Calculated properties

formula  space group  method  shear elastic modulus [GPa]  Young's modulus [GPa]  lateral contraction ratio ν  ρ_calc [g/cc]  bulk modulus B [GPa]  A_U
Pr2Cu2O5  Pbam  r2SCAN meta-GGA  60.3  158  0.31  7.41  135  1.5